DFT results

crystal	case	functional	remark	isotropic ²⁷Al hyperfine coupling a [MHz]	axial ²⁷Al hyperfine coupling b (A∥ = a + 2b) [MHz]
w-aluminum nitride	substitutional Ir on the Al site, charge -2, spin 1, about C3v symmetry, nucleus: Al with 4 N at 1.84 to 1.92 Å, 2.76 Å from the atom with the most spin, mean of 3 alike	PBEsol on HSE06 geometries	the isotropic part lacks core polarization	1.60	0.66